{"compound": "Nb₃Ir₂In₃", "space_group": "No. 189", "method": "r²SCAN", "imaginary part of the dielectric constant due to interband transitions at 3 eV": 19, "imaginary part of the dielectric constant due to interband transitions at 5 eV": 14}
{"compound": "NaLiCeF6", "space_group": "P-31c", "method": "r²SCAN", "calculated direct band gap [eV]": 3.37}
{"compound": "Y₃Co₄", "space_group": "No. 71", "method": "r²SCAN", "volume per atom [Å³/atom]": 19.3}
{"compound": "KHTeO3", "space_group": "P-1", "method": "r²SCAN", "DOS effective mass md* of the conduction band [m₀]": 1.2, "effective density of states in the conduction band at 300 K [per cm³]": 3.3e+19, "energy difference between the first and second conduction bands [eV]": 0.74, "effective mass of a hole (m*h) [m₀]": 2.9, "hole DOS mass mdh [m₀]": 4.0, "Nv at 300 K [per cm³]": 2e+20}
{"compound": "AgTi₃Se₆", "space_group": "No. 148", "method": "r²SCAN", "wavelength of the dip in R(λ) [nm]": 520, "minimum reflectance of the dip [%]": 27}
{"compound": "Ti₆Ge₂Sb", "space_group": "No. 189", "method": "r²SCAN", "CIE 1976 lightness": 73, "redness (a*)": 13, "CIELAB b*": -5, "C*": 14}
{"compound": "Tl₂BiAuBr₆", "space_group": "No. 1", "method": "r2SCAN shifted to the HSE06 gap + spin-orbit coupling", "absorption threshold for vertical transitions at α = 1 μm⁻¹ [eV]": 2.95, "calculated blueshift of the absorption onset from the bandgap [eV]": 0.26, "absorption threshold for vertical transitions at α = 10 μm⁻¹ [eV]": 3.03, "direct absorption coefficient at 589 nm [per μm]": 0.00, "limiting efficiency of a 0.5-micrometre-thick solar cell based on the direct absorption spectrum [%]": 4.7}
{"compound": "Zr₃CN₂", "space_group": "No. 71", "method": "r²SCAN", "ratio of absorption cross-section to particle volume for a small sphere suspended in water at wavelengths of 400 to 700 nm [μm²/μm³]": 39, "ratio of absorption cross-section to particle volume for a small sphere suspended in water at wavelengths of 700 to 1350 nm [μm²/μm³]": 2.8}
{"compound": "Rb₂Ni₃Se₄", "space_group": "No. 69", "method": "r2SCAN+rVV10", "volume per atom [Å³/atom]": 24.0}
{"compound": "AcCuPu₂N₄", "space_group": "No. 63", "method": "r²SCAN", "N(EF) with SOC [per eV per atom]": 0.14}
{"compound": "Rb₂USnSe₄", "space_group": "No. 10", "method": "r2SCAN+rVV10", "E_hull [meV per atom]": 0.0, "cohesive energy [eV/atom]": 4.05, "ρ [g/cc]": 5.54, "SOC-corrected formation energy [eV/atom]": -1.302}
{"compound": "Na₂TlMnCl₈", "space_group": "No. 2", "method": "r2SCAN+U+rVV10", "mh* (7° from b) [m₀]": 2.4, "hole effective mass mh* at 10° from [001] [m₀]": 4.5, "hole mass 9° off the bc-plane normal [m₀]": 25}
{"compound": "BaSc(BO₃)₂", "space_group": "No. 15", "method": "r²SCAN", "magnitude of the Sc quadrupole coupling constant [MHz]": 12.6, "highest NQR transition frequency for Sc [MHz]": 2.64, "main component Vzz of the EFG tensor at B [×10²¹ V/m²]": 2.66, "B quadrupolar asymmetry parameter ηQ": 0.04, "magnitude of the B quadrupole coupling constant [MHz]": 2.61, "highest NQR transition frequency for B [MHz]": 1.30}
{"compound": "Fe₃As", "space_group": "No. 221", "method": "r²SCAN", "magnetic moment [Bohr magnetons per atom]": 2.16}
{"compound": "NiSbAs", "space_group": "Pmn21", "method": "r²SCAN", "3d-projected electron count per Ni site in the occupied bands": 8.8, "occupied Ni 3d band center relative to the Fermi level [eV]": -2.67, "5s-projected electron count per Sb site in the occupied bands": 1.7, "occupied Sb 5s band center relative to the Fermi level [eV]": -9.55, "5p-projected electron count per Sb site in the occupied bands": 3.2, "occupied Sb 5p band center relative to the Fermi level [eV]": -3.65}
{"compound": "Ti₄WIr₃", "space_group": "No. 123", "method": "r²SCAN", "3d-projected electron count per Ti site in the occupied bands": 2.8, "occupied Ti 3d band center relative to the Fermi level [eV]": -2.78, "5d-projected electron count per W site in the occupied bands": 5.2, "occupied W 5d band center relative to the Fermi level [eV]": -2.03, "5d-projected electron count per Ir site in the occupied bands": 8.0, "occupied Ir 5d band center relative to the Fermi level [eV]": -3.89}
{"compound": "Ba₂(Se₂O₅)(SeO₃)", "space_group": "No. 2", "method": "r²SCAN", "5p-projected electron count per Ba site in the occupied bands": 5.9, "DOS-weighted average of E − E_VBM over occupied Ba 5p states [eV]": -10.35, "4p-projected electron count per Se site in the occupied bands": 2.2, "DOS-weighted average of E − E_VBM over occupied Se 4p states [eV]": -4.54, "2p-projected electron count per O site in the occupied bands": 5.0, "DOS-weighted average of E − E_VBM over occupied O 2p states [eV]": -2.34}
{"compound": "Al9CrO12(BO3)2", "space_group": "P1", "method": "r2SCAN+U", "saturation magnetic polarisation Js [T]": 0.11}
{"compound": "Cu₂NiO₄", "space_group": "No. 15", "method": "HSE06", "maximum absolute site-projected moment within Ni spheres [μB]": 1.72}
{"compound": "BaSrPd₂Tl₄", "space_group": "No. 38", "method": "r²SCAN", "CIE 1976 lightness": 79, "redness (a*)": -1, "CIELAB b*": 0.00, "C*": 1}
{"compound": "Rb₂Cr₂US₆", "space_group": "No. 12", "method": "r2SCAN+rVV10", "4p-projected electron count per Rb site in the occupied bands": 6.0, "DOS-weighted average of E − E_VBM over occupied Rb 4p states [eV]": -11.86, "3d-projected electron count per Cr site in the occupied bands": 4.7, "DOS-weighted average of E − E_VBM over occupied Cr 3d states [eV]": -2.79, "6d-projected electron count per U site in the occupied bands": 2.4, "5f-projected electron count per U site in the occupied bands": 2.9}
{"compound": "TaRuPd2", "space_group": "P4/mmm", "method": "r²SCAN", "maximum ρλ over the transport axes [×10⁻¹⁶ Ω m²]": 16.3}
{"compound": "TiVIr₆", "space_group": "No. 123", "method": "r²SCAN", "real part of the dielectric function at 633 nm": 7.6, "ε2 at 633 nm": 48}
{"compound": "Ti2Ru", "space_group": "Cmcm", "method": "r²SCAN", "average Bader volume per Ti atom [Å^3]": 11.7, "average Bader volume per Ru atom [Å^3]": 22.1}